Relaxed structures from a DFT study of a Si vacancy near the interface of pseudomorphic Ge on Si(001)

They can include metastable forms and reference structures, such as a clean host or a free molecule. Learned potentials proposed many of the starting structures, and made any amorphous part.

A periodic cell (Ge120Si119, charge -2), relaxed in r2SCAN:
239
Lattice="12.174 0 0 0 12.174 0 0 0 33.8162" pbc="T T T"
Ge 7.905 0.607 0.709
Ge 11.556 1.823 0.708
Ge 3.033 3.043 0.708
Ge 6.687 4.259 0.709
Ge 10.338 5.475 0.707
Ge 1.816 6.694 0.707
Ge 5.469 7.911 0.71
Ge 9.12 9.126 0.707
Ge 0.599 10.345 0.708
Ge 4.253 11.563 0.71
Ge 0 0 2.177
Ge 3.652 1.22 2.177
Ge 7.304 2.436 2.178
Ge 10.956 3.652 2.177
Ge 2.434 4.871 2.178
Ge 6.087 6.088 2.179
Ge 9.738 7.304 2.176
Ge 1.217 8.523 2.177
Ge 4.87 9.741 2.179
Ge 8.522 10.956 2.176
Ge 1.83 0.61 3.639
Ge 5.481 1.829 3.641
Ge 9.133 3.046 3.639
Ge 0.611 4.262 3.64
Ge 4.263 5.481 3.64
Ge 7.916 6.699 3.641
Ge 11.567 7.914 3.638
Ge 3.046 9.133 3.64
Ge 6.699 10.352 3.64
Ge 10.35 11.567 3.638
Ge 6.1 0.006 5.107
Ge 9.751 1.222 5.104
Ge 1.231 2.438 5.105
Ge 4.881 3.658 5.106
Ge 8.532 4.875 5.105
Ge 0.01 6.092 5.103
Ge 3.665 7.31 5.106
Ge 7.318 8.53 5.107
Ge 10.969 9.744 5.103
Ge 2.448 10.962 5.106
Ge 7.928 0.617 6.572
Ge 11.581 1.831 6.568
Ge 3.06 3.046 6.571
Ge 6.71 4.269 6.571
Ge 10.361 5.485 6.568
Ge 1.839 6.701 6.566
Ge 5.495 7.922 6.57
Ge 9.147 9.142 6.571
Ge 0.623 10.353 6.568
Ge 4.277 11.571 6.572
Ge 0.023 0.008 8.034
Ge 3.68 1.224 8.04
Ge 7.327 2.447 8.037
Ge 10.98 3.662 8.031
Ge 2.456 4.878 8.031
Ge 6.113 6.099 8.036
Ge 9.762 7.316 8.032
Ge 1.242 8.53 8.033
Ge 4.897 9.749 8.039
Ge 8.55 10.972 8.041
Ge 1.851 0.615 9.498
Ge 5.51 1.831 9.507
Ge 9.157 3.058 9.499
Ge 0.632 4.271 9.497
Ge 4.284 5.491 9.493
Ge 7.942 6.711 9.502
Ge 11.59 7.924 9.495
Ge 3.07 9.14 9.498
Ge 6.728 10.358 9.505
Ge 10.378 11.584 9.508
Ge 6.136 0.009 10.978
Ge 9.778 1.246 10.974
Ge 1.245 2.445 10.96
Ge 4.9 3.669 10.957
Ge 8.565 4.889 10.966
Ge 0.035 6.102 10.961
Ge 3.684 7.316 10.963
Ge 7.345 8.536 10.975
Ge 10.993 9.751 10.963
Ge 2.469 10.967 10.965
Ge 7.972 0.611 12.448
Ge 11.601 1.865 12.446
Ge 3.072 3.058 12.416
Ge 6.733 4.277 12.412
Ge 10.394 5.5 12.438
Ge 1.858 6.716 12.428
Ge 5.512 7.927 12.427
Ge 9.18 9.141 12.441
Ge 0.644 10.357 12.428
Ge 4.301 11.572 12.428
Ge 0.028 0.016 13.881
Ge 3.689 1.236 13.875
Ge 7.347 2.458 13.878
Ge 11.025 3.705 13.929
Ge 2.466 4.883 13.883
Ge 6.132 6.098 13.881
Ge 9.809 7.326 13.917
Ge 1.263 8.541 13.903
Ge 4.906 9.748 13.899
Ge 8.603 10.96 13.925
Ge 1.855 0.628 15.322
Ge 5.519 1.841 15.329
Ge 9.173 3.068 15.343
Ge 4.297 5.492 15.327
Ge 7.962 6.709 15.339
Ge 6.75 10.352 15.346
Ge 0.671 4.354 15.416
Ge 11.635 7.944 15.404
Ge 3.084 9.148 15.373
Ge 10.447 11.538 15.412
Ge 6.114 0.01 16.791
Ge 9.77 1.228 16.794
Ge 1.246 2.452 16.788
Ge 4.906 3.665 16.793
Ge 8.591 4.901 16.817
Ge 3.693 7.293 16.814
Ge 7.382 8.532 16.815
Ge 2.432 10.992 16.81
Ge 11.142 9.748 16.95
Ge 0.157 6.21 16.952
Si 7.936 0.608 18.188
Si 11.585 1.844 18.191
Si 3.07 3.041 18.191
Si 6.736 4.284 18.195
Si 10.424 5.538 18.228
Si 5.521 7.945 18.182
Si 9.214 9.139 18.223
Si 4.288 11.545 18.175
Si 1.984 6.921 18.445
Si 0.847 10.258 18.442
Si 3.636 1.191 19.53
Si 7.308 2.434 19.536
Si 10.982 3.672 19.547
Si 2.479 4.884 19.523
Si 6.129 6.114 19.544
Si 4.589 9.638 19.523
Si 8.457 10.93 19.547
Si 12.165 12.172 19.52
Si 9.916 7.372 19.614
Si 2.171 8.838 20.244
Si 6.531 10.285 20.822
Si 1.791 0.6 20.905
Si 5.463 1.809 20.88
Si 9.136 3.046 20.89
Si 0.636 4.291 20.898
Si 4.28 5.48 20.908
Si 7.988 6.726 20.885
Si 11.866 8.021 20.907
Si 10.318 11.541 20.885
Si 3.445 7.383 22.025
Si 2.299 10.76 22.022
Si 9.711 1.198 22.237
Si 1.2 2.442 22.241
Si 4.86 3.635 22.24
Si 8.509 4.871 22.244
Si 7.231 8.517 22.218
Si 6.023 12.121 22.211
Si 12.153 6.11 22.255
Si 10.922 9.711 22.251
Si 5.32 7.906 23.463
Si 4.127 11.465 23.46
Si 7.86 0.582 23.572
Si 11.54 1.819 23.595
Si 3.024 3.03 23.599
Si 6.673 4.253 23.593
Si 10.329 5.471 23.598
Si 1.823 6.669 23.584
Si 9.066 9.126 23.576
Si 0.573 10.358 23.58
Si 3.602 1.143 24.884
Si 7.271 2.413 24.941
Si 6.005 6.109 24.886
Si 9.694 7.303 24.94
Si 1.185 8.511 24.925
Si 4.808 9.715 24.89
Si 8.481 10.946 24.947
Si 10.926 3.642 24.957
Si 2.413 4.856 24.959
Si 12.146 12.165 24.955
Si 1.8 0.598 26.305
Si 5.426 1.783 26.269
Si 9.096 3.024 26.308
Si 0.583 4.248 26.313
Si 4.236 5.466 26.306
Si 7.846 6.695 26.27
Si 11.534 7.908 26.294
Si 3.007 9.117 26.291
Si 6.636 10.331 26.275
Si 10.313 11.558 26.306
Si 4.84 3.623 27.646
Si 8.474 4.868 27.644
Si 7.263 8.515 27.65
Si 9.709 1.205 27.674
Si 1.196 2.424 27.672
Si 12.142 6.083 27.662
Si 3.623 7.298 27.662
Si 10.928 9.73 27.664
Si 2.409 10.943 27.663
Si 6.05 12.155 27.654
Si 7.878 0.593 29.024
Si 11.541 1.815 29.031
Si 3.022 3.036 29.029
Si 6.664 4.24 29.017
Si 10.309 5.472 29.014
Si 1.798 6.689 29.026
Si 5.449 7.905 29.027
Si 9.096 9.121 29.017
Si 0.583 10.339 29.028
Si 4.233 11.555 29.029
Si 3.634 1.211 30.393
Si 7.282 2.424 30.389
Si 10.931 3.649 30.384
Si 2.415 4.865 30.39
Si 6.063 6.074 30.383
Si 9.713 7.298 30.384
Si 1.197 8.516 30.392
Si 4.85 9.732 30.394
Si 8.498 10.946 30.389
Si 12.155 12.165 30.395
Si 1.809 0.604 31.759
Si 5.461 1.821 31.759
Si 9.112 3.035 31.753
Si 0.588 4.257 31.752
Si 4.242 5.473 31.757
Si 7.891 6.685 31.751
Si 11.543 7.907 31.752
Si 3.025 9.126 31.758
Si 6.677 10.341 31.759
Si 10.327 11.557 31.755
Si 9.728 1.213 33.115
Si 1.204 2.434 33.115
Si 4.858 3.65 33.117
Si 8.51 4.864 33.114
Si 12.161 6.084 33.114
Si 3.641 7.302 33.118
Si 7.292 8.514 33.115
Si 10.944 9.734 33.115
Si 2.424 10.954 33.119
Si 6.077 12.17 33.118

A periodic cell (Ge120Si119), relaxed in r2SCAN:
239
Lattice="12.174 0 0 0 12.174 0 0 0 33.8162" pbc="T T T"
Ge 7.912 0.608 0.717
Ge 11.565 1.826 0.716
Ge 3.042 3.044 0.716
Ge 6.695 4.262 0.717
Ge 10.348 5.479 0.716
Ge 1.825 6.697 0.715
Ge 5.477 7.914 0.716
Ge 9.13 9.13 0.716
Ge 0.607 10.347 0.715
Ge 4.259 11.565 0.716
Ge -0.001 0 2.179
Ge 3.65 1.218 2.179
Ge 7.304 2.435 2.179
Ge 10.957 3.653 2.179
Ge 2.434 4.871 2.179
Ge 6.086 6.088 2.18
Ge 9.739 7.305 2.18
Ge 1.216 8.522 2.18
Ge 4.867 9.739 2.18
Ge 8.521 10.956 2.18
Ge 1.824 0.609 3.636
Ge 5.477 1.827 3.635
Ge 9.13 3.044 3.636
Ge 0.609 4.261 3.637
Ge 4.259 5.48 3.637
Ge 7.913 6.697 3.636
Ge 11.565 7.913 3.638
Ge 3.042 9.131 3.638
Ge 6.694 10.347 3.636
Ge 10.348 11.565 3.637
Ge 6.085 0 5.095
Ge 9.739 1.218 5.096
Ge 1.216 2.435 5.097
Ge 4.868 3.652 5.095
Ge 8.522 4.87 5.095
Ge 0.001 6.086 5.097
Ge 3.651 7.305 5.098
Ge 7.303 8.522 5.097
Ge 10.956 9.739 5.098
Ge 2.431 10.958 5.098
Ge 7.912 0.608 6.551
Ge 11.564 1.826 6.556
Ge 3.043 3.044 6.556
Ge 6.695 4.263 6.551
Ge 10.349 5.476 6.554
Ge 1.826 6.696 6.559
Ge 5.477 7.914 6.557
Ge 9.129 9.13 6.556
Ge 0.606 10.348 6.559
Ge 4.258 11.568 6.554
Ge 12.172 0.002 8.019
Ge 3.653 1.219 8.018
Ge 7.304 2.436 8.008
Ge 10.954 3.651 8.018
Ge 2.435 4.868 8.018
Ge 6.085 6.085 8.015
Ge 9.74 7.302 8.013
Ge 1.216 8.522 8.02
Ge 4.867 9.743 8.013
Ge 8.522 10.959 8.015
Ge 1.826 0.609 9.476
Ge 5.483 1.831 9.473
Ge 9.124 3.04 9.473
Ge 0.607 4.262 9.476
Ge 4.262 5.475 9.478
Ge 7.915 6.69 9.47
Ge 11.562 7.914 9.476
Ge 3.045 9.131 9.476
Ge 6.692 10.355 9.47
Ge 10.344 11.57 9.478
Ge 6.101 0.01 10.936
Ge 9.736 1.222 10.943
Ge 1.217 2.436 10.937
Ge 4.872 3.649 10.943
Ge 8.507 4.861 10.936
Ge 12.167 6.086 10.937
Ge 3.651 7.302 10.935
Ge 7.304 8.522 10.916
Ge 10.956 9.743 10.936
Ge 2.44 10.959 10.937
Ge 7.916 0.617 12.415
Ge 11.563 1.839 12.397
Ge 3.045 3.033 12.397
Ge 6.691 4.254 12.415
Ge 10.335 5.469 12.388
Ge 1.822 6.697 12.392
Ge 5.49 7.906 12.383
Ge 9.117 9.139 12.383
Ge 0.612 10.348 12.392
Ge 4.273 11.576 12.387
Ge 0.003 0.007 13.848
Ge 2.431 4.864 13.849
Ge 9.703 7.299 13.827
Ge 4.905 9.747 13.826
Ge 3.655 1.211 13.868
Ge 7.304 2.436 13.891
Ge 10.954 3.661 13.869
Ge 6.074 6.091 13.87
Ge 1.217 8.523 13.856
Ge 8.534 10.954 13.869
Ge 1.817 0.609 15.317
Ge 5.466 1.828 15.343
Ge 9.142 3.043 15.343
Ge 0.618 4.264 15.319
Ge 4.237 5.487 15.319
Ge 7.904 6.698 15.328
Ge 11.528 7.896 15.27
Ge 3.081 9.15 15.27
Ge 6.705 10.347 15.328
Ge 10.371 11.558 15.318
Ge 9.75 1.194 16.795
Ge 1.217 2.436 16.794
Ge 4.858 3.677 16.795
Ge 8.543 4.885 16.801
Ge 0.031 6.125 16.772
Ge 3.611 7.333 16.773
Ge 7.305 8.523 16.807
Ge 10.998 9.713 16.773
Ge 2.404 10.923 16.769
Ge 6.065 12.16 16.8
Si 7.907 0.588 18.19
Si 11.611 1.694 18.197
Si 2.997 3.177 18.197
Si 6.701 4.282 18.191
Si 10.406 5.465 18.19
Si 1.691 7.116 18.187
Si 5.437 7.942 18.19
Si 9.173 9.103 18.19
Si 0.746 9.931 18.185
Si 4.202 11.58 18.189
Si 3.605 1.278 19.525
Si 7.304 2.435 19.531
Si 11.003 3.592 19.526
Si 2.375 5.122 19.494
Si 6.132 6.134 19.539
Si 8.475 10.911 19.538
Si 0.058 11.923 19.493
Si 9.957 7.344 19.567
Si 4.65 9.7 19.566
Si 1.8 0.569 20.879
Si 5.458 1.835 20.88
Si 9.149 3.035 20.88
Si 0.633 4.301 20.88
Si 4.261 5.535 20.88
Si 8.022 6.733 20.876
Si 11.908 8.017 20.911
Si 2.699 9.025 20.908
Si 6.586 10.311 20.876
Si 10.346 11.508 20.879
Si 9.754 1.195 22.223
Si 1.216 2.435 22.216
Si 4.854 3.675 22.224
Si 8.544 4.877 22.234
Si 7.303 8.522 22.239
Si 6.063 12.167 22.233
Si 0.024 6.111 22.265
Si 3.618 7.326 22.266
Si 10.987 9.717 22.266
Si 2.407 10.932 22.263
Si 7.913 0.598 23.58
Si 11.566 1.835 23.593
Si 3.041 3.034 23.593
Si 6.694 4.271 23.581
Si 10.353 5.493 23.608
Si 5.474 7.918 23.604
Si 9.132 9.126 23.604
Si 4.253 11.549 23.606
Si 1.837 6.667 23.652
Si 0.595 10.376 23.652
Si 7.304 2.435 24.94
Si 12.168 0.028 24.989
Si 3.648 1.212 24.959
Si 10.958 3.657 24.96
Si 2.439 4.841 24.99
Si 6.082 6.084 24.959
Si 9.731 7.307 24.973
Si 1.216 8.522 24.978
Si 4.875 9.737 24.973
Si 8.524 10.96 24.959
Si 1.829 0.618 26.337
Si 5.481 1.824 26.313
Si 9.125 3.045 26.314
Si 0.604 4.252 26.337
Si 4.267 5.467 26.333
Si 7.904 6.694 26.328
Si 11.561 7.915 26.333
Si 3.046 9.128 26.333
Si 6.702 10.35 26.328
Si 10.339 11.577 26.333
Si 6.087 0.003 27.685
Si 9.729 1.226 27.69
Si 1.216 2.435 27.702
Si 4.877 3.644 27.689
Si 8.519 4.866 27.685
Si 12.171 6.086 27.69
Si 3.654 7.299 27.689
Si 7.303 8.522 27.689
Si 10.953 9.745 27.689
Si 2.436 10.958 27.69
Si 10.344 5.476 29.048
Si 1.826 6.694 29.049
Si 0.607 10.35 29.049
Si 4.262 11.567 29.048
Si 7.909 0.613 29.052
Si 11.56 1.825 29.053
Si 3.047 3.044 29.052
Si 6.698 4.257 29.052
Si 5.478 7.913 29.05
Si 9.129 9.131 29.05
Si 12.17 -0.001 30.412
Si 3.652 1.217 30.412
Si 7.304 2.435 30.416
Si 10.954 3.652 30.412
Si 2.437 4.871 30.412
Si 6.088 6.086 30.41
Si 9.738 7.304 30.409
Si 1.216 8.522 30.408
Si 4.869 9.74 30.41
Si 8.519 10.958 30.41
Si 1.824 0.609 31.771
Si 5.477 1.826 31.775
Si 9.13 3.043 31.776
Si 0.609 4.261 31.771
Si 4.262 5.48 31.773
Si 7.913 6.696 31.772
Si 11.565 7.912 31.77
Si 3.042 9.132 31.77
Si 6.694 10.348 31.772
Si 10.345 11.564 31.773
Si 6.086 0 33.13
Si 9.739 1.217 33.13
Si 1.216 2.435 33.128
Si 4.868 3.653 33.13
Si 8.521 4.87 33.13
Si 0 6.087 33.127
Si 3.652 7.306 33.128
Si 7.303 8.522 33.128
Si 10.955 9.738 33.128
Si 2.433 10.957 33.128

A periodic cell (Ge120Si119, charge +1, net moment 1 μB), relaxed in r2SCAN:
239
Lattice="12.174 0 0 0 12.174 0 0 0 33.8162" pbc="T T T"
Ge 7.907 0.616 0.704
Ge 11.559 1.834 0.705
Ge 3.037 3.051 0.705
Ge 6.69 4.269 0.705
Ge 10.344 5.487 0.706
Ge 1.822 6.705 0.705
Ge 5.475 7.922 0.705
Ge 9.128 9.139 0.704
Ge 0.604 10.356 0.705
Ge 4.255 11.573 0.704
Ge 12.168 0.008 2.17
Ge 3.645 1.225 2.169
Ge 7.299 2.443 2.169
Ge 10.951 3.66 2.17
Ge 2.429 4.879 2.17
Ge 6.082 6.097 2.169
Ge 9.736 7.314 2.17
Ge 1.214 8.531 2.17
Ge 4.865 9.749 2.17
Ge 8.517 10.965 2.17
Ge 1.819 0.617 3.625
Ge 5.472 1.833 3.623
Ge 9.125 3.051 3.623
Ge 0.603 4.269 3.624
Ge 4.256 5.488 3.623
Ge 7.91 6.706 3.623
Ge 11.563 7.922 3.625
Ge 3.041 9.141 3.626
Ge 6.692 10.357 3.624
Ge 10.343 11.572 3.626
Ge 6.082 0.01 5.088
Ge 9.732 1.226 5.088
Ge 1.211 2.444 5.089
Ge 4.863 3.661 5.086
Ge 8.518 4.879 5.086
Ge 12.17 6.096 5.089
Ge 3.65 7.315 5.089
Ge 7.301 8.531 5.089
Ge 10.954 9.748 5.09
Ge 2.429 10.967 5.09
Ge 7.907 0.618 6.547
Ge 11.557 1.834 6.544
Ge 3.038 3.051 6.544
Ge 6.691 4.269 6.538
Ge 10.343 5.488 6.543
Ge 1.825 6.705 6.544
Ge 5.477 7.922 6.546
Ge 9.128 9.138 6.545
Ge 0.606 10.357 6.549
Ge 4.257 11.576 6.545
Ge 12.169 0.011 8.013
Ge 3.649 1.228 8.013
Ge 7.296 2.449 8.009
Ge 10.947 3.661 8.009
Ge 2.434 4.879 8.009
Ge 6.085 6.092 8.009
Ge 9.734 7.312 8.013
Ge 1.215 8.53 8.013
Ge 4.865 9.749 8.01
Ge 8.52 10.965 8.009
Ge 1.824 0.616 9.469
Ge 5.475 1.84 9.472
Ge 9.117 3.062 9.468
Ge 0.603 4.27 9.457
Ge 4.265 5.477 9.467
Ge 7.909 6.699 9.47
Ge 11.561 7.923 9.468
Ge 3.044 9.136 9.47
Ge 6.694 10.357 9.466
Ge 10.342 11.578 9.47
Ge 6.095 0.011 10.93
Ge 9.725 1.237 10.928
Ge 1.214 2.451 10.927
Ge 12.168 6.09 10.927
Ge 3.658 7.303 10.928
Ge 7.291 8.528 10.931
Ge 10.957 9.753 10.933
Ge 2.429 10.962 10.933
Ge 4.866 3.658 10.95
Ge 8.515 4.883 10.951
Ge 7.915 0.62 12.404
Ge 11.552 1.864 12.372
Ge 3.033 3.044 12.4
Ge 6.691 4.27 12.415
Ge 10.35 5.496 12.4
Ge 1.831 6.675 12.371
Ge 5.47 7.919 12.402
Ge 9.121 9.141 12.383
Ge 0.607 10.357 12.399
Ge 4.266 11.572 12.384
Ge 12.15 0.041 13.823
Ge 1.237 8.499 13.823
Ge 3.639 1.205 13.855
Ge 7.297 2.434 13.878
Ge 10.951 3.671 13.87
Ge 2.43 4.87 13.87
Ge 6.085 6.106 13.878
Ge 9.746 7.337 13.857
Ge 4.864 9.758 13.858
Ge 8.522 10.955 13.858
Ge 1.803 0.576 15.311
Ge 5.45 1.827 15.324
Ge 9.137 3.029 15.333
Ge 0.605 4.27 15.338
Ge 4.246 5.511 15.333
Ge 7.935 6.711 15.323
Ge 11.584 7.964 15.312
Ge 3.009 9.185 15.316
Ge 6.694 10.356 15.325
Ge 10.379 11.528 15.316
Ge 9.718 1.165 16.779
Ge 1.182 2.401 16.78
Ge 4.844 3.667 16.781
Ge 8.537 4.872 16.781
Ge 0.027 6.138 16.782
Ge 3.665 7.373 16.78
Ge 7.429 8.572 16.785
Ge 11.361 9.873 16.82
Ge 2.024 10.842 16.82
Ge 5.956 12.139 16.784
Si 9.353 9.183 18.149
Si 4.032 11.528 18.148
Si 7.85 0.571 18.17
Si 11.602 1.61 18.206
Si 2.992 3.104 18.176
Si 6.691 4.268 18.173
Si 10.392 5.433 18.176
Si 1.782 6.928 18.208
Si 5.534 7.966 18.169
Si 3.595 1.238 19.517
Si 7.29 2.424 19.516
Si 10.99 3.546 19.508
Si 2.393 4.991 19.508
Si 6.093 6.113 19.515
Si 9.789 7.299 19.518
Si 1.106 8.867 19.543
Si 4.831 9.771 19.519
Si 8.551 10.939 19.519
Si 0.101 11.846 19.545
Si 1.807 0.584 20.898
Si 5.455 1.822 20.865
Si 9.135 3.027 20.868
Si 0.605 4.268 20.87
Si 4.25 5.508 20.868
Si 7.929 6.714 20.865
Si 11.58 7.949 20.899
Si 3.014 9.163 20.897
Si 6.692 10.355 20.861
Si 10.369 11.544 20.898
Si 6.091 0.007 22.232
Si 9.751 1.217 22.241
Si 1.208 2.44 22.236
Si 4.855 3.662 22.218
Si 8.528 4.874 22.218
Si 0.001 6.095 22.237
Si 3.633 7.319 22.24
Si 7.292 8.529 22.232
Si 10.924 9.732 22.286
Si 2.459 10.975 22.286
Si 7.916 0.614 23.594
Si 11.564 1.839 23.605
Si 3.041 3.046 23.593
Si 6.692 4.268 23.574
Si 10.342 5.49 23.593
Si 1.82 6.696 23.605
Si 5.467 7.923 23.594
Si 9.099 9.132 23.626
Si 0.604 10.355 23.611
Si 4.284 11.578 23.626
Si 7.301 2.447 24.948
Si 6.082 6.089 24.948
Si 12.171 0.01 24.966
Si 3.658 1.232 24.968
Si 10.951 3.666 24.96
Si 2.432 4.87 24.96
Si 9.724 7.304 24.968
Si 1.211 8.525 24.966
Si 4.875 9.742 24.972
Si 8.507 10.968 24.972
Si 1.827 0.618 26.322
Si 5.482 1.841 26.323
Si 9.124 3.054 26.316
Si 0.605 4.268 26.321
Si 4.26 5.481 26.316
Si 7.901 6.695 26.323
Si 11.556 7.917 26.322
Si 3.04 9.135 26.323
Si 6.691 10.355 26.337
Si 10.342 11.575 26.323
Si 6.08 0.011 27.686
Si 9.732 1.228 27.68
Si 1.213 2.442 27.682
Si 4.869 3.662 27.685
Si 8.514 4.873 27.685
Si 12.169 6.093 27.682
Si 3.65 7.308 27.68
Si 7.301 8.524 27.686
Si 10.95 9.746 27.681
Si 2.432 10.963 27.681
Si 7.908 0.617 29.044
Si 11.559 1.834 29.04
Si 3.04 3.052 29.042
Si 6.691 4.268 29.048
Si 10.343 5.484 29.042
Si 1.823 6.702 29.04
Si 5.474 7.918 29.044
Si 9.128 9.135 29.044
Si 0.604 10.355 29.04
Si 4.255 11.574 29.044
Si 12.168 0.007 30.4
Si 3.645 1.226 30.404
Si 7.299 2.441 30.406
Si 10.951 3.659 30.403
Si 2.43 4.877 30.403
Si 6.083 6.095 30.406
Si 9.737 7.31 30.404
Si 1.214 8.529 30.4
Si 4.865 9.747 30.401
Si 8.517 10.963 30.402
Si 1.819 0.616 31.762
Si 5.472 1.833 31.765
Si 9.126 3.051 31.765
Si 0.604 4.268 31.763
Si 4.256 5.486 31.765
Si 7.91 6.704 31.765
Si 11.563 7.92 31.763
Si 3.039 9.138 31.762
Si 6.691 10.355 31.762
Si 10.343 11.572 31.762
Si 6.081 0.007 33.119
Si 9.734 1.224 33.119
Si 1.211 2.442 33.119
Si 4.864 3.66 33.12
Si 8.518 4.878 33.12
Si 12.17 6.095 33.12
Si 3.648 7.313 33.119
Si 7.301 8.531 33.119
Si 10.953 9.747 33.118
Si 2.429 10.964 33.118
